Crystal & Space group & System & Functional & Result \\
\hline
monoclinic InNbO$_{4}$ & P2/c, #13 & substitutional La impurity at the Nb site (La$_\text{Nb}$), site fraction 1/4 & HSE06 & theoretical widest DOS gap near the Fermi level E$_{F}$ 3.352 eV; theoretical energy gap between occupied and unoccupied states 0.000 eV; net spin magnetisation per cell 2 μB; largest atomic spin magnetic moment 0.458 μB \\
tetragonal GaAl$_{2}$P$_{2}$Sb & I-4m2, #119 & - & r2SCAN & theoretical direct band gap 1.379 eV \\
tetragonal Sr$_{2}$NbO$_{4}$ & I4/mmm, #139 & neutral Nb monovacancy (V$_\text{Nb}$), 35-atom cell, chemical potentials of the pure elements & PBEsol & E$_{form}$ 1.19 eV \\
Y2FeC2 & C2/m & (001) surface, 5.6 Å film & PBEsol+DMFT & largest long-lived d-shell local moment in the paramagnetic state 0.759 μB; largest instantaneous d-shell moment m$_{inst}$ 1.883 μB; quasiparticle mass enhancement 1/Z 1.636 \\